First-principles data

| Crystal | Symmetry | Case | Theory | Remark | Result |
|---|---|---|---|---|---|
| A15 Mo3Ge | Pm-3n | substitutional Li on the Mo site, 1 in every 24 substituted | r²SCAN | - | substitution energy 0.67 eV |
| TaNiGa | P-62m | - | r²SCAN | - | calculated energy gap 0.00 eV |
| Mg4IrCu3 | P4/mmm | neutral Mg on the Cu site (site 3 of 3), 32 atoms per supercell, pure elements as reference | r²SCAN | - | formation enthalpy 0.67 eV |
| VAlO3 | P21/m | - | r2SCAN+D3(BJ) | not the ground state | largest on-site spin moment 1.682 μ_B |
| Ti4AuGaC2 | P-6m2 | neutral C vacancy, 32-site supercell | v2-sregTM | doubtful: the average over energy may be far from the value at the Fermi level itself, and can even change the other way | density of electronic states g(E) within roughly 0.4 eV on either side of the Fermi level 0.640 states/eV per atom |
| MgHf2S4 | C2/m | (001) surface, 11.0 Å film | HSE12s | doubtful | density of electronic states g(E) within roughly 0.2 eV on either side of the Fermi level 0.354 states/eV per atom |
| Ti4N2PSb | P-6m2 | neutral Sb vacancy, 32-atom cell, from the pure elements | HSE | doubtful: it includes the strain energy of another functional's geometry | formation enthalpy 1.18 eV |
| Y2Pt | Pnma | - | WC | doubtful: it includes the strain energy of another functional's geometry | enthalpy of formation -0.93 eV/atom |
| Ni5Si2 | P2/m | substitutional Ag on the Ni site (11-fold site), 1 in every 20 substituted | HSE | - | density of electronic states g(E) within roughly 0.4 eV on either side of the Fermi level 0.285 states/eV per atom |
| CsBaTeF | P4/nmm | - | r²SCAN | - | Voigt–Reuss–Hill shear modulus 11.49 GPa; isotropic Young's modulus in the Voigt–Reuss–Hill (VRH) scheme 29.98 GPa; elastic stiffness constant C11 37.80 GPa; elastic stiffness constant C12 17.23 GPa; elastic stiffness constant C13 18.64 GPa; elastic stiffness constant C33 47.20 GPa |
| LaFe2Si | R-3m | (11-20) slab, 8.1 Å thick film | optPBE-vdW | - | net magnetic moment μ 0.82 μB per atom |
| Sc4IrCu2Al | R-3m | - | PET-MAD-S 1.6 (machine-learned potential) | - | bulk modulus B 90 GPa |
| indium disilicate | Fd-3m | substitutional Te on the In site, 1 in every 8 substituted | r²SCAN | doubtful | substitution energy 5.73 eV |
| In5GaSe3S3 | P3m1 | - | DFT-LDA | doubtful: it includes the strain energy of another functional's geometry | enthalpy of formation -0.54 eV/atom |
| Rh2Pt | P-3m1 | substitutional Al on the Pt site, 1 in every 9 substituted | GGA-PBEsol | - | substitution energy -2.41 eV |
| Hf2NbCN2 | I4mm | - | PET-OMat-S (machine-learned potential) | - | volume 11.7 Å3/atom |
| Pt2Pd2Ni5 | C2/m | - | AM05 | doubtful: it includes the strain energy of another functional's geometry | enthalpy of formation 0.00 eV/atom |
| RuO2 | C2/m | (110) surface, 9.0 Å film | vdW-DF-C09 | - | surface energy σ 2.11 J m⁻² |
| MgHfSn2 | R-3m | (10-10) slab, 4.8 Å thick film | r²SCAN | - | surface energy σ 0.78 J m⁻² |
| TiSn3S4Te4 | Cm | neutral S on the Sn site (next to 3 S and 3 Te), 24 atoms per supercell, pure elements as reference | GGA-PBEsol | doubtful: the cell, or its vacuum, may be too small for this result | formation enthalpy 1.28 eV |
| LaZrCu | Cmcm | - | BLYP | doubtful: it includes the strain energy of another functional's geometry | enthalpy of formation -0.05 eV/atom |
| Ti2Nb2CN3 | C2/m | - | GGA-PBEsol | - | lowest optical phonon frequency at Γ (imaginary shown as negative) 140.0 cm^-1 |
| Ga4N2PAs | Pm | substitutional Zn on the Ga site (site 1 of 4), 1 in every 16 substituted | GGA-PBEsol | - | substitution energy 0.30 eV |
| Sc2Ni2BiSb | R3m | substitutional Se on the Sb site, 14.3% Se-doped | r²SCAN | - | lattice constant a 4.334 angstrom; c lattice constant 21.28 angstrom; mean dopant-site bond length (CN = 4) 2.606 angstrom; volume change per atom -0.736 % |